{"compound": "In3GaAl2N6", "space_group": "R3", "system": "neutral indium vacancy (VIn), 24-atom supercell, referenced to the pure elements", "method": "PET-OMat-S (machine-learned potential)", "E_form [eV]": 5.75}